First-principles data

At the PW91 level, the (11-20) surface of HfSiC2 (space group P3m1) (8.4 Å film) (remark: doubtful: it includes the strain energy of another functional's geometry) shows a specific surface energy of 1.33 J m⁻².